Compound  Space group  Case  Theory  Remark  Result
PbSnCo  P4/mbm  (1,1) superlattice  MS-PBEl  -  electronic DOS in a window of about ±0.4 eV centered on the Fermi energy 0.688 states/eV per atom
SrCaAgMg  Pm  1 + 1 superlattice  v2-sregTM  -  electronic DOS in a window of about ±0.4 eV centered on the Fermi energy 0.776 states/eV per atom
BaSrZn4Bi4  P4/mmm  1 + 1 superlattice  SG4  doubtful: the k-mesh, or the interpolation on it, may be too coarse  electronic DOS in a window of about ±0.4 eV centered on the Fermi energy 0.316 states/eV per atom
V4Mo2MnFe  Pmm2  -  r²SCAN  doubtful: the cells may be in different spin or electronic states, so their differences needn't come from the stated change  electronic DOS in a window of about ±0.4 eV centered on the Fermi energy 0.619 states/eV per atom
Cr2B  I4/mcm  -  PBEsol  -  electronic DOS in a window of about ±0.4 eV centered on the Fermi energy 0.821 states/eV per atom
MoNbS4  R-3m  (2,2) superlattice  rev-vdW-DF2  -  electronic DOS in a window of about ±0.4 eV centered on the Fermi energy 0.502 states/eV per atom
Ru2BC  P-6m2  (4,4) superlattice  MS-PBEl  -  electronic DOS in a window of about ±0.4 eV centered on the Fermi energy 0.375 states/eV per atom
PdNbTa  P4/mbm  (1,1) superlattice  TM  -  electronic DOS in a window of about ±0.4 eV centered on the Fermi energy 0.931 states/eV per atom
PbSnIr2  P-6m2  -  PBEsol  -  electronic DOS in a window of about ±0.4 eV centered on the Fermi energy 0.501 states/eV per atom
SnIn  P4/nmm  (2,2) superlattice  r2SCAN-L  -  electronic DOS in a window of about ±0.4 eV centered on the Fermi energy 0.507 states/eV per atom
LaRh2Si2N  I4/mmm  -  PBEsol  -  electronic DOS in a window of about ±0.4 eV centered on the Fermi energy 0.407 states/eV per atom
HfRuSi  P-6m2  -  MS-B86bl  -  electronic DOS in a window of about ±0.4 eV centered on the Fermi energy 0.646 states/eV per atom
Co2RhIrMo4  P4/mmm  (1,1) superlattice  HSE06  -  electronic DOS in a window of about ±0.4 eV centered on the Fermi energy 0.413 states/eV per atom
Hf2CuPd  P4mm  1 + 1 superlattice  LDA (VWN)  -  electronic DOS in a window of about ±0.4 eV centered on the Fermi energy 0.539 states/eV per atom
TaNbN2  Pmma  1 + 1 superlattice  HISS  -  electronic DOS in a window of about ±0.4 eV centered on the Fermi energy 0.109 states/eV per atom
Al2Pd2Ca2SiGe  Pm  (1,1) superlattice  vdW-DF3-opt1  -  electronic DOS in a window of about ±0.4 eV centered on the Fermi energy 0.452 states/eV per atom
SrNiPtGe  P2/m  1 + 1 superlattice  AM05  -  electronic DOS in a window of about ±0.4 eV centered on the Fermi energy 0.522 states/eV per atom
ZrTaNbN  P21/m  2 + 2 superlattice  PBEsol  -  electronic DOS in a window of about ±0.4 eV centered on the Fermi energy 0.700 states/eV per atom
BaSrAg4Al2  Amm2  1 + 1 superlattice  WC  -  electronic DOS in a window of about ±0.4 eV centered on the Fermi energy 0.564 states/eV per atom
CrNb5  Cmmm  -  optPBE-vdW  -  electronic DOS in a window of about ±0.4 eV centered on the Fermi energy 1.256 states/eV per atom
Co2WRu  Pmm2  (1,1) superlattice  MS-PBEl  -  electronic DOS in a window of about ±0.4 eV centered on the Fermi energy 0.804 states/eV per atom; electron spin polarization in an energy window around EF 7.11 %; maximum atom-resolved spin moment 0.932 μB
CrIr3  Pm-3m  -  SCAN  -  electronic DOS in a window of about ±0.4 eV centered on the Fermi energy 0.603 states/eV per atom; electron spin polarization in an energy window around EF 41.61 %; maximum atom-resolved spin moment 2.101 μB
MoW3  Immm  -  r2SCAN+rVV10+SOC  -  electronic DOS in a window of about ±0.4 eV centered on the Fermi energy 0.446 states/eV per atom
Cu2AgI2Br2  Cmm2  (1,1) superlattice  GFN1-xTB (tight binding)  doubtful: the average over energy may be far from the value at the Fermi level itself, and can even change the other way  electronic DOS in a window of about ±0.4 eV centered on the Fermi energy 1.919 states/eV per atom
Pd2LaSbAs  P4/nmm  -  HISS+SOC  -  electronic DOS in a window of about ±0.4 eV centered on the Fermi energy 0.268 states/eV per atom
Ag2SnAsS4  P1  -  r²SCAN  -  electronic DOS in a window of about ±0.4 eV centered on the Fermi energy 0.367 states/eV per atom
Sn2Pb3Sr3O2  R-3m  (1,1) superlattice  r2SCAN+rVV10  -  electronic DOS in a window of about ±0.4 eV centered on the Fermi energy 0.264 states/eV per atom
Ni2MnTa  I4/mmm  -  WC  -  electronic DOS in a window of about ±0.4 eV centered on the Fermi energy 0.784 states/eV per atom; electron spin polarization in an energy window around EF -27.62 %; maximum atom-resolved spin moment 2.242 μB
AgInAu8La2  P-4m2  (2,2) superlattice  WC  -  electronic DOS in a window of about ±0.4 eV centered on the Fermi energy 0.426 states/eV per atom
InYN  P3m1  (4,4) superlattice  WC  -  electronic DOS in a window of about ±0.4 eV centered on the Fermi energy 0.508 states/eV per atom
TiHfBr3Cl3  P-31m  (2,2) superlattice  r2SCAN+D3(BJ)  -  electronic DOS in a window of about ±0.4 eV centered on the Fermi energy 0.396 states/eV per atom
Ni2CoMn  P4/mmm  -  rSCAN  -  electronic DOS in a window of about ±0.4 eV centered on the Fermi energy 0.734 states/eV per atom; electron spin polarization in an energy window around EF -34.67 %; maximum atom-resolved spin moment 3.421 μB